Computed values

r2SCAN0 predicts that the lanthanum bismuth indium oxide La3BiIn4O12 in #6 (remark: doubtful: it includes the strain energy of another functional's geometry) has an energy of mixing from BiInO3 and LaInO3 in the Pnma structure of 2.737 meV/atom.